Computed values

RPBE predicts that a single Fe atom adsorbed on Cu(100) (remark: the same calculation in r2SCAN+rVV10 missed its lab check on metal adatoms) has an adsorption energy relative to the free atom (negative = bound) of -2.491 eV.
r2SCAN+rVV10 predicts that a lone W adatom on two epitaxial Rh monolayers strained to the in-plane lattice of the underlying Ru(0001) (remark: this method missed its lab check on metal adatoms; the slab's magnetism may be an artefact; the added element's arrangement is assumed) has an adsorption energy relative to the free atom (negative = bound) of -6.800 eV.
RPBE predicts that a single Co adatom on two layers of pseudomorphic W on Ta(110) (remark: the same calculation in r2SCAN+rVV10 missed its lab check on metal adatoms; the added element's arrangement is assumed) has an adsorption energy relative to the free atom (negative = bound) of -4.098 eV.
r2SCAN+rVV10 gives a single Cl adatom on monolayer 1T-PtSe2 (remark: not checked against measurements) an adsorption energy relative to the free atom (negative = bound) of -1.285 eV.